Simulation summary

We ran r²SCAN ΔSCF on r²SCAN+rVV10 geometries on a C atom (in C2H5Zn; bonded to 2 H, C and Zn) of reacted ZnEt2 (split into C2H5Zn (on Cu) and C2H5 (on Cu)) on adsorbate-free Cu(111) (at a coverage of 0.67/nm²) (remark: its lab check passed, but had no case like this; other products may be lower) and found that its binding energy Eb of the carbon 1s level with respect to the Fermi energy after calibration to one experimental line is 283.16 eV.
We ran transition-state theory on rev-vdW-DF2//r²SCAN+rVV10 on the reaction Ru(tmm)(CO)3 → C7H5O3Ru* + H* (by C-H scission; Ru(tmm)(CO)3 = tricarbonyl(trimethylenemethane)ruthenium) at a full inhibitor layer of acetic acid (bound by AcOH → C2H3O2* + ½ H2; 7.6 per nm²) on bare Ru(0001) (1.57 nm² cell, gas at 10 Pa) (remark: not checked against measurements; from a constrained structure, not a true saddle; the final products' energy is unknown; the inhibitors move aside, over an unknown barrier; with estimated vibrations) and found that its log10 of the net turnover frequency in s⁻¹ at 150 °C, neglecting competing reactions is -64.2, its log10 of the net turnover frequency in s⁻¹ at 250 °C, neglecting competing reactions is -52.1 and its log10 of the net turnover frequency in s⁻¹ at 350 °C, neglecting competing reactions is -43.9.
We ran B2GP-PLYP-D3(BJ)//ωB97X-D3(BJ) on the gas-phase dissociative electron attachment e⁻ + HNsBu2 → CH3CH2CH(CH3)NHC(CH3)CH2CH3⁻ + H (parent molecule: di-sec-butylamine) (remark: not checked against measurements) and found that its thermochemical threshold Eth(0 K) is 3.78 eV.
We ran HSE06 on r²SCAN geometries on an O atom (bonded to 1 Ga and 3 Zn at 1.91 to 2.23 Å) in amorphous indium gallium zinc oxide with an atomic ratio of In:Ga:Zn = 1:3:2 (quenched, defect-free, sample ID 5) (remark: such values missed their lab check; a learned potential made the glass; the sign means little, as η is near 1) and found that its oxygen-17 quadrupolar coupling C_Q is -2.07 MHz.
We ran r²SCAN + Landauer transport on Co substituting for Si at the Σ3 (112)[1-10] symmetric tilt grain boundary in fluorite CoSi2 (segregant areal density 2.89 nm^-2) (remark: this method missed its lab check on pure metals' clean boundaries; what a magnetic solute adds depends strongly on the functional; the functionals differ on the solute's moment; may not be converged) and found that its RA of the spin-up channel alone is 3.77 fΩ m² and its RA of the spin-down channel alone is 4.25 fΩ m².
We ran rev-vdW-DF2//r²SCAN+rVV10 on the reaction Ga* + 3 F* + 3 Hacac(g) → Ga vacancy + Ga(acac)3(g) + 3 HF(g) at a top Ga atom (originally bonded to 5 F) on GaF3(01-12) at its fivefold site (2.01 nm² cell) (remark: r2SCAN+rVV10 missed its lab check on which materials etch) and found that its overall ΔE per removed atom is 2.83 eV.
When hydrogen interstitial (H_i) in amorphous In-Zn oxide with In:Zn = 5:1 (averaged over samples, Fermi level at EC, chemical potential from ½H2) is calculated with HSE06 (relaxed in HSE06) (remark: a learned potential made the glass; not checked against measurements), the formation energy of the most favorable site in the +1 charge state is -1.59 eV and the formation energy E_f at the most favorable site for charge -1, with the -1 state restricted to the hydride is 0.93 eV.
When gaseous TaF is calculated with PBE0-D3(BJ) (remark: spin-orbit coupling is treated only roughly), the interatomic distance between the central tantalum atom and the fluorine atom of the ligand is 1.802 Å, the IAO atomic charge at the Ta centre is 0.39 e and the central-atom Ta charge from Bader charge analysis is 0.66 e.
When an O vacancy (charge +2; 0.4 Å into the amorphous Si3N4 from the interface; nearest its centre are Si at 2.2 Å, O at 2.3 Å and N at 2.6 Å) in a stack of SiO2/Si3N4 is calculated with PBEsol on HSE06 geometries (remark: atoms' shifts narrowly missed their lab check; one small model of the interface), the defect-induced Si 2p core-level binding-energy shift without final-state effects, for an individual atom 3.2 Å from the defect centre is 1.10 eV, the defect-induced Si 2p core-level binding-energy shift without final-state effects, for an individual atom 3.3 Å from the defect centre is 0.88 eV, the defect-induced Si 2p core-level binding-energy shift without final-state effects, for an individual atom 3.4 Å from the defect centre is 0.89 eV, the defect-induced N 1s core-level binding-energy shift without final-state effects, for an individual atom 3.5 Å from the defect centre is 0.92 eV and the defect-induced Si 2p core-level binding-energy shift without final-state effects, for an individual atom 3.5 Å from the defect centre is 0.95 eV.
When interstitial carbon near the 4H-SiC(1-100)/SiO2 interface (3.9 Å into the 4H-SiC from interface 1, bonded to 1 C + 2 Si at charge +2, bonded to 1 C + 3 Si at charge -2) is calculated with r2SCAN (remark: one site in one model; the same calculation in HSE06 missed its lab check), the U_eff (q = +1) is 0.68 eV, the U_eff (q = 0) is 0.85 eV and the U_eff (q = -1) is 0.48 eV.
We ran r2SCAN on a Si dangling bond (backed by three Si, a model of the Pb1 centre) with B in place of the Si near the interface of SiO2 layer on Si(001) (d_int = 0.7 Å (in Si, from interface #2)) (remark: one site in one model; shallow levels aren't counted) and found that its stable charge state q for EF = EV (Si) is 0.00 e and its stable charge q with the Fermi energy at the bottom of the Si conduction band is -1 e.
When Si [Fd-3m] (under a constant hydrostatic tension of 2 GPa, in tension along [111], other stresses relaxed, stress and strain counted from the hydrostatic state) is calculated with r2SCAN (remark: not checked against measurements), the tensile σ_ideal (first true-stress peak) is 19.1 GPa and the ε_eng at peak tensile stress is 17.5 %.